DFT results

compound & case & theory & distance from the Ag atom to its nearest neighbour, N (charge +4) [Å] & displacement of the Ag atom from the lattice site (charge +4) [Å] & distance from the Ag atom to its nearest neighbour, N (charge +2) [Å] & displacement of the Ag atom from the lattice site (charge +2) [Å] & distance from the Ag atom to its nearest neighbour, N (charge -3) [Å] & displacement of the Ag atom from the lattice site (charge -3) [Å] \\
\hline
orthorhombic tantalum(V) nitride & silver-for-tantalum substitution, 8f site, 6-fold N coordination, ⟨d⟩ = 2.09 Å & DD-RSH-CAM & 2.04 & 0.15 & 2.28 & 1.59 & 2.07 & 0.13 \\